| Compound | Symmetry | System | Theory | Formation energy [eV] |
|---|---|---|---|---|
| C15 Ir₂Y | Fd3̄m | neutral Ir vacancy (V_Ir), iridium-rich, 24 atoms/cell | DFT (PBEsol) | 2.44 |
| NbTaTiC₃ | I4mm | neutral C vacancy (V_C) (next to 1 Nb, 1 Ta and 4 Ti), 30-atom host supercell, chemical potentials taken from the elemental phases | DFT (r2SCAN) | 0.93 |